alpha-Si3N4 (P31c), C_i by r2SCAN -> C–N nearest-neighbour bond length for charge +4 1.32 angstrom, C–N nearest-neighbour bond length for charge +2 1.28 angstrom, C–N nearest-neighbour bond length for charge +1 1.23 angstrom, C–N nearest-neighbour bond length for charge 0 1.28 angstrom, C–N nearest-neighbour bond length for charge -2 1.55 angstrom
YAl3N4 (Cm), interstitial C, an ordered alloy by r2SCAN -> C–N nearest-neighbour bond length for charge +4 1.22 angstrom, C–N nearest-neighbour bond length for charge +2 1.33 angstrom, C–N nearest-neighbour bond length for charge +1 1.23 angstrom, C–N nearest-neighbour bond length for charge 0 1.32 angstrom, C–N nearest-neighbour bond length for charge -1 1.40 angstrom, C–N nearest-neighbour bond length for charge -2 1.50 angstrom
GaN, C_Ga by HSE06 -> C–N nearest-neighbour bond length for charge +1 1.56 angstrom, off-centre displacement of the C atom at charge +1 0.02 angstrom
ordered In0.125Al0.875N (Cm), C_In, chemically ordered alloy by DD-RSH-CAM -> C–N nearest-neighbour bond length for charge +1 1.56 angstrom, off-centre displacement of the C atom at charge +1 0.03 angstrom, C–N nearest-neighbour bond length for charge 0 1.47 angstrom, off-centre displacement of the C atom at charge 0 0.66 angstrom, C–N nearest-neighbour bond length for charge -1 1.57 angstrom, off-centre displacement of the C atom at charge -1 0.96 angstrom
h-BN, C_i by r2SCAN+rVV10 -> C–N nearest-neighbour bond length for charge +2 1.34 angstrom, C–N nearest-neighbour bond length for charge +1 1.41 angstrom, C–B nearest-neighbour bond length for charge -1 1.51 angstrom, C–B nearest-neighbour bond length for charge -2 1.49 angstrom
Ta3N5 (Cmcm), C on N's site, on the 4c site with 4 Ta neighbours at a mean 2.14 Å by r2SCAN -> C–N nearest-neighbour bond length for charge +5 1.35 angstrom, off-centre displacement of the C atom at charge +5 2.21 angstrom
ordered Ga0.125Al0.875N (Cm), C_i, chemically ordered alloy by r2SCAN (remark: this charge state isn't settled) -> C–N nearest-neighbour bond length for charge 0 1.31 angstrom
ordered Sc0.125Al0.875N (Cm), C_Sc, chemically ordered alloy by DD-RSH-CAM -> C–N nearest-neighbour bond length for charge +1 1.56 angstrom, off-centre displacement of the C atom at charge +1 0.06 angstrom, C–N nearest-neighbour bond length for charge 0 1.47 angstrom, off-centre displacement of the C atom at charge 0 0.64 angstrom, C–N nearest-neighbour bond length for charge -1 1.57 angstrom, off-centre displacement of the C atom at charge -1 0.98 angstrom
InN, C_i by r2SCAN -> C–N nearest-neighbour bond length for charge +4 1.23 angstrom